HSE06 hybrid DFT predicts that tetragonal Rb$_{3}$NiO$_{2}$ [P4$_{2}$/mnm, no. 136] has a calculated E$_{g}$ (direct) of 2.80 eV.
HSE06 hybrid DFT predicts that orthorhombic Cs$_{2}$Ag$_{2}$VTe$_{4}$ [C222, no. 21] has a calculated E$_{g}$ (direct) of 1.09 eV.
HSE06 hybrid DFT predicts that hexagonal La$_{3}$AgSnSe$_{7}$ [P6$_{3}$, no. 173] has a calculated E$_{g}$ (direct) of 2.32 eV, a calculated band gap including spin-orbit coupling of 2.11 eV and a calculated direct gap E$_{g}$,dir with spin-orbit coupling included of 2.21 eV.
HSE06 hybrid DFT predicts that tetragonal Fr$_{2}$VCl$_{5}$ [P4/mmm, no. 123] has a calculated E$_{g}$ (direct) of 3.14 eV and a calculated band gap including spin-orbit coupling of 3.03 eV.
HSE06 hybrid DFT predicts that YMn2AlO2(BO3)2 [Pc] has a calculated E$_{g}$ (direct) of 4.26 eV.
r2SCAN meta-GGA predicts that rhombohedral TlRuF$_{6}$ [R$\bar{3}$m, no. 166] has a calculated E$_{g}$ (direct) of 1.72 eV and a calculated band gap including spin-orbit coupling of 1.65 eV.
HSE06 hybrid DFT predicts that tetragonal RbMg$_{4}$As$_{2}$P [P4/mmm, no. 123] has a calculated E$_{g}$ (direct) of 1.95 eV and a calculated band gap including spin-orbit coupling of 1.82 eV.
HSE06 hybrid DFT gives triclinic CsAg$_{5}$Cl$_{8}$ [P$\bar{1}$, no. 2] a calculated E$_{g}$ (direct) of 0.50 eV.